Calculated properties

Compound & System & Method & Remark & Result \\
\hline
Be-doped monoclinic Hf$_{0.5}$Zr$_{0.5}$O$_{2}$ (P21/c) with Be on 3.12% of cation sites and charge-compensating vacancies on 1.56% of O sites & clamped to the polar phase's (111) plane at -2% biaxial strain, in its own lowest orientation, one quasi-random Zr16Hf15BeO63 cell & r2SCAN+rVV10 & the monoclinic phase is strongly distorted & effective coordination number around Be 3.0; average bond length of Be 1.575 Å; effective coordination number around Hf 6.3; average bond length of Hf 2.112 Å; effective coordination number around Zr 6.3; average bond length of Zr 2.125 Å \\
Be-doped monoclinic HfO$_{2}$ (P21/c) with Be on 3.12% of cation sites and charge-compensating vacancies on 1.56% of O sites & clamped to the polar phase's (001) plane at +2% biaxial strain, in its own lowest orientation, one quasi-random Hf31BeO63 cell & r2SCAN+rVV10 & - & effective coordination number around Be 3.0; average bond length of Be 1.574 Å; effective coordination number around Hf 6.6; average bond length of Hf 2.122 Å; effective coordination number around O 3.3; average bond length of O 2.096 Å \\
Be-doped tetragonal (P42/nmc) ZrO$_{2}$ with Be on 3.12% of cation sites and compensating vacancies on 1.56% of O sites & clamped to the polar phase's (001) plane at -2% biaxial strain, in its own lowest orientation, one quasi-random Zr31BeO63 cell & r2SCAN+rVV10 & - & effective coordination number around Be 3.9; average bond length of Be 1.676 Å; effective coordination number around Zr 6.7; average bond length of Zr 2.143 Å; effective coordination number around O 3.3; average bond length of O 2.118 Å \\